DFT results

crystal; system; theory; remark; IR intensity per cell with the field normal to the surface [km/mol]
amorphous SiO2 surface carrying 4.1 × 10¹⁴ OH/cm²; "band of the Hf-O stretch of OH bonded to Hf (mixed with the motion of the slab's own bonds; the higher in wavenumber of 2 such; one mode per cell) at the reacting site before the step O-H* + O-Hf(OH)3* → (O)2Hf(OH)2* + H2O (earlier: HfCl4 binds at O-H and loses Cl as HCl, then H2O replaces the grafted group's Cl with OH, releasing HCl (three times)), 1.5 nm² cell"; PBEsol; "not checked against measurements; one small patch, and a learned potential made the glass; less sure, as it couples to atoms that were held"; 210
β-Si3N4(10-10) with 4.5 NH2/nm² and 4.5 NH/nm²; "band of the symmetric C-H stretch of CH3 bonded to N (the higher in wavenumber of 2 such; 3 modes per cell) at the reacting site after the step N-H* + Hf(NMe2)4 → N-Hf(NMe2)3* + HNMe2, 1.3 nm² cell"; PBEsol; "not checked against measurements; the product may have lower forms"; 170
Si(100)-(2×1), with one NH2 and one H on each dimer, and every NH2 on the same side of the row; band of the wag of NH2 bonded to Si (4 modes per cell) at the reacting site before the step N-H* + MoO2Cl2 → N-MoO2Cl* + HCl, 1.2 nm² cell; r²SCAN+rVV10; not checked against measurements; 200
bare ruthenium (0001) substrate; band of the antisymmetric C-H stretch of CH2 bonded to N and Ru (one mode per cell) at the reacting site after the step NMe2* → MeN=CH2* + H* (earlier: NMe2 is adsorbed alone), 1.0 nm² cell; PBEsol; "not checked against measurements; the product may have lower forms"; 0.0